Computed values

According to DFT-HSE06, Ag3AuS2 (space group R-3m) has a computed direct gap E_g^dir of 2.73 eV. According to DFT-HSE06, Na4RhO4 (space group I4/m) has a computed direct gap E_g^dir of 2.58 eV and a computed band gap with SOC of 2.46 eV. At the r²SCAN+U level, BaCaVO(PO4)2 (space group P21/c) shows a computed direct gap E_g^dir of 2.33 eV. At the DFT-HSE06 level, C2Cl4F2 (space group C2/m) shows a computed direct gap E_g^dir of 6.60 eV.